At the r2SCAN meta-GGA level, Bi$_{3}$ScO$_{6}$ (R$\bar{3}$, No. 148) shows a mass of O$_{2}$ liberated in step 1 per unit mass of starting material of 9.4 %. At the r2SCAN meta-GGA level, La$_{3}$BiO$_{6}$ (R$\bar{3}$, No. 148) shows a mass of O$_{2}$ liberated in step 1 per unit mass of starting material of 3.3 %. At the r²SCAN+U level, MnSnO4 (Cmmm) shows a mass of O$_{2}$ liberated in step 1 per unit mass of starting material of 3.4 %.